According to BEEF-vdW on rescaled rev-vdW-DF2 geometries, Sn substituting for one Ir atom in the outermost plane of stepped Ir(211) (remark: the same calculation in rev-vdW-DF2 missed its lab check on pure metals) has a substitution energy (Sn taken from solid α-Sn, Ir returned to solid Ir) of -2.21 eV and a segregation energy (from the like site 4.6 Å deep, negative if this site is favored) of -2.96 eV.
At the RPBE on rescaled rev-vdW-DF2 geometries level, Ni in place of one Si atom 3.1 Å below the Ni-terminated δ-Ni2Si(100) surface (indexed with b < a < c) (remark: the same calculation in rev-vdW-DF2 missed its lab check on pure metals; the clean slab may be magnetic) shows a substitution energy (Ni taken from ferromagnetic solid Ni, Si returned to solid Si) of 1.98 eV.